Computed values

| Crystal | Space group | Case | Theory | Remark | Result |
|---|---|---|---|---|---|
| SeF6 | R-3 | (20-25) surface | r²SCAN+rVV10 | - | surface energy γ 0.11 J m⁻² |
| YAlC | Cmcm | (101) slab | r²SCAN+D4 | - | surface energy γ 1.07 J m⁻² |
| Ca2La3Ge3 | P6_3/mcm | (0001) slab | r2SCAN | - | surface energy γ 0.74 J m⁻² |
| AgCdSb | F-43m | - | r2SCAN | - | modulus of rigidity 12 GPa; E-modulus 34 GPa |
| Ni3TeSe | P2_1/m | - | r²SCAN+rVV10 | - | magnetization M 0.00 μB per atom |
| hafnium carbodiimide | Pbcn | Ni incorporated on the Hf sublattice | the study of a defect (r²SCAN, along one configuration coordinate) | - | FWHM of the defect emission band at 300 K 0.65 eV; Huang-Rhys factor of the defect 10.2 |
| Ni16Si15CO48 | P1 | - | r²SCAN+U | - | density ρ 4.20 g/cc |
| K16Bi7ScCl40 | Cm | - | HSEsol | - | formation energy per atom -1.71 eV atom⁻¹ |
| CuPdS2 | Pmna | (111) slab | r2SCAN | - | E_vac − E_F 5.45 eV |
| praseodymium indate perovskite | - | - | r2SCAN | - | formation energy per atom -2.73 eV atom⁻¹ |
| ZrRh2Si2 | I4/mmm | - | r2SCAN | - | magnetization M 0.00 μB per atom |
| antiperovskite Pr3SnN | - | (110) slab | r2SCAN | - | surface energy γ 0.96 J m⁻² |
| Cu2NiO3 | Pmmn | (001) surface, slab: large | the study of adsorption in HSE06 (starting from r²SCAN's structures) | - | adsorption energy E_ads of H at the HSE06 level 0.049 eV |
| CuGeAsS | R3m | neutral Cu vacancy defect | r2SCAN | - | change in net spin moment caused by a single vacancy 0.00 Bohr magnetons |
| Pd5Pt5Al2 | C2/m | - | r2SCAN | - | cell volume per atom 14.8 A^3/atom |
| ZrSi2O6 | C2/c | (110) slab | r²SCAN+rVV10 | about 1.4 eV more on a face of like energy | electron affinity at the semilocal level 1.85 eV; ionisation energy I at the semilocal level 7.43 eV |